DFT results

MoO2Br adsorbed on O-precovered Mo(110) with 10.7 O atoms per nm², 1.12 nm² cell; rev-vdW-DF2 (remark: the layer rearranges into a higher form than its reference, and a lower one may exist; the layer has a lower arrangement that the search missed); shortest bond from adsorbate Mo to surface Mo 2.59 angstrom; minimum adsorbate–surface O–Mo distance 2.04 angstrom; length of the Mo–Br bond in the adsorbed state 2.38 angstrom; largest Mo-O bond length inside the adsorbate 1.98 angstrom